transition-state theory on optB88-vdW//r2SCAN+rVV10 (no better than guessing on published processes) predicts that the initial uptake of tricarbonyl(trimethylenemethane)ruthenium with no inhibitor on amorphous MoO3 with 4.1 OH per nm² (a model of molybdenum's native oxide) versus amorphous SiO2 with 4.1 OH per nm² (precursor at 10 Pa) (remark: r2SCAN+rVV10 missed its lab check on sticking probabilities; first steps on ideal surfaces, not a film's selectivity; one patch of a glass that a learned potential made; the reference surface relaxed to a lower form; the slab has a lower form; this approach missed its lab check on selectivity; uptake on oxidised Mo may be too low) has a log10 of the uptake rate ratio, surface-oxidized Mo versus SiO₂, 150 °C of 0.1.